Simulation summary

1. amorphous InGaZnO<sub>4</sub> surface at a coverage of 6.9 OH per nm², surface In atom (bonded to 5 O, and to O of the adsorbate; 1.2 Å below the adsorbate-free surface's top heavy atom) beside the adsorbed product of the step O-Sn(OMe)3* + H2O → O-Sn(OH)(OMe)2* + MeOH (earlier: Sn(OMe)4 monomer binds at O-H and loses OMe as MeOH), 0.86 nm⁻² coverage: PBEsol ΔSCF on r2SCAN+rVV10 geometries (remark: its lab check passed, but had no case like this; one small patch, and a learned potential made the glass; the surface is metastable, as it has a lower form; the product may have lower forms) E<sub>B</sub>(In 3d5/2) − E<sub>B</sub>(substrate In 3d5/2) 0.51 eV
2. hydroxylated bixbyite In2O3(111), with 3.4 bridging OH per nm², surface In atom (bonded to 5 O; 1.5 Å below the adsorbate-free surface's top heavy atom) beside the adsorbed product of the step O-GaMe2* + H2O → O-GaMe(OH)* + CH4 (earlier: GaMe3 binds at O-H and loses Me as CH4), coverage 0.56 per nm²: PBEsol ΔSCF on r2SCAN+rVV10 geometries (remark: its lab check passed, but had no case like this; the product may have lower forms) E<sub>B</sub>(In 3d5/2) − E<sub>B</sub>(substrate In 3d5/2) 0.50 eV
3. bare InAs(110), In atom (in C2H6In; bonded to 2 C, and to As of the surface) of the adsorbed product of the step InMe3 → InMe2* + Me*, coverage 0.64 per nm²: HSE06 ΔSCF on r2SCAN+rVV10 geometries (remark: not checked against measurements; the product may have lower forms) ΔBE(In 3d5/2) vs. In bonded to 3 C in InMe3(g) -0.89 eV